Crystal, Symmetry, Case, Method, Remark, Reduction of the lattice thermal conductivity at 300 K [%], Added thermal resistivity at 300 K [m K/kW]
GaInZnO4, R3m, "Pb_{Zn}, ordered structure, charge state +2, phonon-carrier scattering neglected, defect concentration 1×10²⁰ cm⁻³, directionally averaged", HSE06 (partly with r2SCAN force constants) + T-matrix and Boltzmann transport, "the same calculation in r2SCAN missed its lab check on dopants that give free carriers; the defect's scattering is probably a little low; the real, disordered material conducts heat much less well; probably a little high, from the phonon mesh", 31, 18
MgO, -, "vanadium substituting for Mg, 1 × 10^20 defects per cm^3, each with charge +1 and 2 unpaired electrons, no phonon scattering by free carriers", PBEsol (partly with r2SCAN force constants) + T-matrix and Boltzmann transport, the same calculation in r2SCAN missed its lab check on dopants that give free carriers; the defect's scattering is probably a little low; leaves out scattering by the defect's spin or reorientation; sensitive to a small gap between the defect's levels, 12, 2.6
zinc-blende Ge0.5Si0.5, F-43m, "Co_{Ge}, ordered approximant, 1×10²⁶ neutral defects/m³, unpaired electrons per defect: 1", PBEsol (partly with r2SCAN force constants) + T-matrix and Boltzmann transport, "the same calculation in r2SCAN missed its lab check; leaves out scattering by the defect's spin or reorientation; rough, as its electronic state depends on the k-points; the real, disordered material conducts heat much less well", 71, 23